Computed values

ωB97X-D3(BJ) gives the gas-phase protolysis Mo((CH3)3CN)2(N(CH3)2)2 + N2H4 → Mo((CH3)3CN)2(N(CH3)2)(NH2NH) + HN(CH3)2 a length of the newly formed Mo–N bond in the first product of 1.96 angstrom, a BO_Mayer(Mo–N) of the new bond in product 1 of 1.03, a Hirshfeld charge of Mo in the first product of 0.75 e, a H-N bond length in the second product (bond formed by the reaction) of 1.01 angstrom and a Mayer's bond order for the new hydrogen-nitrogen bond in the second-listed product of 0.98.